Formula; Symmetry; Theory; Density of electronic states g(E) within roughly 0.4 eV on either side of the Fermi level [states/eV per atom]
RhIr; Pmmn, no. 59; r2SCAN+SOC; 1.060